First-principles data

Task: estimate the r2SCAN+rVV10 result for a surface Ir atom (bonded to 9 Ir, and to Cl and Mo of the adsorbate; 0.1 Å above the adsorbate-free surface's top heavy atom) beside the adsorbed product of the step MoO2Cl2 → MoOCl2* + O* on clean Ir(111) (coverage 0.98 per nm²) (remark: the product may have lower forms).
Answer: shortest bond length Ir-Ir 2.66 Å, longest bond length Ir-Ir 2.82 Å, bond length Ir-Cl (to the adsorbate) 2.50 Å and bond length Ir-Mo (to the adsorbate) 2.73 Å